DFT results

orthorhombic InAlN2 [Pmn21]; PET-OMAD-S (machine-learned potential); Debye temperature derived from elastic moduli 549.2 K
monoclinic Mg2GaAl3O8 [C2/m], In-on-Mg substitution, 1/4 substitution; PBE+D3(BJ) (remark: doubtful: it includes the strain energy of another functional's geometry); substitutional energy 6.1 eV
monoclinic Cd5HgS6 [Pm], neutral Cd vacancy (site 3 of 5), 24-atom simulation cell; MS2 (remark: doubtful: the moment doesn't fit the electron count, so bands are partly filled on this k-mesh); computed widest DOS gap near the Fermi level E_F 1.133 eV; computed gap between the highest occupied and lowest unoccupied levels 0.000 eV
tetragonal Pt3Al [I4/mcm]; GGA-PBEsol; DOS within ~0.4 eV of E_F 0.510 states/eV per atom
triclinic ScInSiGeO7 [P1], neutral interstitial Ge, pure-element reservoirs, 33-atom supercell; PET-OMat-S (machine-learned potential); defect formation energy 3.7 eV
AgPdMn2As2 [P-4m2]; GGA-PBEsol (remark: not the ground state); DOS within ~0.2 eV of E_F 0.621 states/eV per atom; spin polarisation in the vicinity of the Fermi level -37.90 %; maximum local spin moment 3.643 μB
hcp elemental ruthenium (0001) surface [P63/mmc], slab thickness = 17.0 Å; LDA (VWN); DOS within ~0.2 eV of E_F 0.970 states/eV per atom
C49 TiSi2 [Cmcm], (001) surface, 8.9 Å film; GGA-PBE; work function φ 4.3 eV [expt.: TiSi2 (Fddd): work function 3.95 eV]
Al2BN3, neutral N vacancy in a sheet, 24-atom simulation cell; GGA-PBEsol; computed widest DOS gap near the Fermi level E_F 2.792 eV; computed gap between the highest occupied and lowest unoccupied levels 0.000 eV
Cd4Se3S [Pm-3m]; GGA-PBE; computed band gap 0.0 eV
Rh2P [Fm-3m], (111) surface, 19.0 Å film; GGA-PBEsol; computed band gap 0.0 eV [expt.: bulk Rh2P (C1, Fm-3m): band gap 0 eV (a metal, no gap)]
monoclinic PdCdHgAl [Pm]; GGA-PBEsol; DOS within ~0.4 eV of E_F 0.327 states/eV per atom; mixing enthalpy with respect to Pm PdCd2Al and Pm PdHg2Al -9.522 meV atom⁻¹
NiAs-type BiNi (10-10) surface [P63/mmc], slab thickness = 3.6 Å; PW91; work function φ 4.5 eV
monoclinic Sn4Se3S5 [Cm]; r²SCAN (remark: doubtful: it includes the strain energy of another functional's geometry); formation energy from the elements -0.5 eV/atom
Cd [I4/mmm], (110) surface, 13.6 Å film; DFT-LDA (remark: doubtful: it includes the strain energy of another functional's geometry); surface energy σ 0.5 J m⁻² [expt.: Cd (phase not stated): mean surface energy 0.675 J/m² (563 to 573 K)]
tetragonal Ge3Si [P-4m2], neutral Si vacancy, 32-atom simulation cell; AM05; total magnetization of the cell 0.004 μB; maximum local spin moment 0.000 μB
wurtzite mercury(II) sulfide, Ga-on-Hg substitution, 1/18 substitution; PBE+D3 (remark: doubtful: it includes the strain energy of another functional's geometry); substitutional energy -0.5 eV
rhombohedral MnBi2S4 [R-3m]; DFT-LDA (remark: doubtful: it includes the strain energy of another functional's geometry); formation energy from the elements -0.4 eV/atom
cubic barium metastannate [Pm-3m], neutral Sn vacancy, 40-atom simulation cell; PW91 (remark: doubtful: the moment doesn't fit the electron count, so bands are partly filled on this k-mesh); computed widest DOS gap near the Fermi level E_F 1.527 eV; computed gap between the highest occupied and lowest unoccupied levels 0.000 eV [expt.: undoped BaSnO3 (perovskite, Pm-3m): band gap 3.1 eV]
orthorhombic Ge2SSe [Pmc21], sheet, 2 layers thick; GGA-PBE (remark: doubtful); electron affinity (EA) 3.4 eV
CaC2 [Cmcm], (001) surface, 11.9 Å film; GGA-PBE; average nearest-neighbor distance ⟨d_NN⟩ 1.761 angstrom; vertical distance between the film's topmost and bottommost nuclei 10.41 angstrom; smallest interatomic separation 1.306 angstrom
zinc-blende AlP [F-43m], (110) surface, 7.8 Å film; GGA-PBE; surface energy σ 0.9 J m⁻²
SiWO4 [Cmmm]; GGA-PBEsol; V/N 9 Å³/atom
TiHfCN [R3m], (11-20) surface, 9.5 Å film; r²SCAN+SOC; DOS within ~0.2 eV of E_F 0.381 states/eV per atom
orthorhombic Zn4SSeTe2 [Amm2], neutral Se vacancy, pure-element reservoirs, 32-atom supercell; GGA-PBE; defect formation energy 3.0 eV
hexagonal Ba4Nb2O9 [P63/m], neutral Ba vacancy (site 1 of 3), pure-element reservoirs, 30-atom supercell; GGA-PBEsol; defect formation energy 9.0 eV
tetragonal Ba2CaMoO6 [I4/m], neutral interstitial Mo, 30-atom simulation cell; r²SCAN (remark: doubtful); total magnetization of the cell 0.000 μB; maximum local spin moment 0.940 μB
CoNiAl2, (110) film, ~10 Å thick, outermost Al replaced by Cu; r²SCAN; net magnetization 0.3 μ_B/atom
hexagonal pentatantalum trisilicide [P63/mcm]; GGA-PBEsol; DOS within ~0.4 eV of E_F 0.632 states/eV per atom
1T-TaS2 [P-3m1], sheet, 2 layers; rVV10; DOS within ~0.2 eV of E_F 0.555 states/eV per atom
MgF2 [Pa-3], (001) surface, 7.4 Å film; r²SCAN; surface energy σ 1.0 J m⁻²
Ga2AlPAs2 [Imm2]; GGA-PBEsol (remark: doubtful); electron effective mass 0.08 m_e